Calculated properties

Calculations on a germanium dopant on a silicon site next to a missing carbon atom in 4H-SiC (4H polytype, charge +2, on the C site with 4 Si at 1.89 Å and the Si site with 4 C at 1.89 to 1.90 Å) with r2SCAN (remark: such values missed their lab check) yield an initial-state C 1s binding-energy shift from the perfect crystal (mean over 3 atoms 2.4 Å from the defect's centre) of 1.07 eV, an initial-state C 1s binding-energy shift from the perfect crystal (mean over 6 atoms 3.2 Å from the defect's centre) of 1.05 eV, an initial-state C 1s binding-energy shift from the perfect crystal (mean over 2 atoms 3.8 Å from the defect's centre) of 1.06 eV and an initial-state C 1s binding-energy shift from the perfect crystal (one atom 3.9 Å from the defect's centre) of 1.08 eV.